Computed values

copper dialuminide in #140, unsupported (110) film with a thickness of 3.11 nm, made, ordered nitrogen adsorption at 4.9 atoms/nm² on the upper face of a slab of 29 atomic planes, each side ending in Al initially 1.35 Å from the Al plane beneath, conduction along [001] at 300 K, decomposed by atomic-sphere weights by r2SCAN => relative contribution of atomic layer 24 from the top (aluminum) to the ballistic conductance 1.7 %, relative contribution of atomic layer 25 from the top (aluminum) to the ballistic conductance 3.2 %, relative contribution of atomic layer 26 from the top (aluminum) to the ballistic conductance 1.3 %, relative contribution of atomic layer 27 from the top (copper) to the ballistic conductance 7.5 %, relative contribution of atomic layer 28 from the top (aluminum) to the ballistic conductance 1.2 %, relative contribution of atomic layer 29 from the top (aluminum) to the ballistic conductance 3.0 %